First-principles data

Within PBEsol, the point defect Au_Pt (site 1 of 2) in rhombohedral Pt4Cu3 in R3 (1 in every 16 substituted) is found to have a substitutional energy of 0.3 eV.

The point defect Se_N in tetragonal HfMoN in P4/nmm (1 in every 8 substituted) was studied in r2SCAN (remark: doubtful), where its substitutional energy equals 4.7 eV.

Within LDA, the point defect Au_Ni in cubic CuNiP in F-43m (1 in every 8 substituted) (remark: doubtful: it includes the strain energy of another functional's geometry) is found to have a substitutional energy of 1.6 eV.

The point defect Mo_Cr in monoclinic CrAl5 in C2/c (1 in every 6 substituted) was studied in HSE06, where its substitutional energy equals -2.1 eV.

Within PET-MAD-S 1.6 (machine-learned potential), the point defect Sn_As in tetragonal Sc2PAs in P4/mmm (1 in every 8 substituted) is found to have a substitutional energy of 3.2 eV.

The point defect Pt_Rh in cubic RhZn7 in Fm-3m (1 in every 4 substituted) was studied in HSE06, where its substitutional energy equals -0.1 eV.

The point defect Cl_Se in orthorhombic Hg4S2SeTe in Pmm2 (1 in every 4 substituted) was studied in SevenNet-0 (machine-learned potential), where its substitutional energy equals -0.7 eV.

Within PET-OMAD-S (machine-learned potential), Si substituting for Ge (8-fold site) in Sr5Ge3 in I4/mcm (1 in 12) is found to have a substitutional energy of 0.5 eV.